Simulation summary

## W2Mo (P-3m1), (10-10) surface, 3.9 Å film
DFT-PBEsol results
DOS within ~0.2 eV of EF: 1.019 states/eV per atom

## TaNb2C3 (I4/mmm)
DFT (LDA) results
DOS within ~0.2 eV of EF: 0.301 states/eV per atom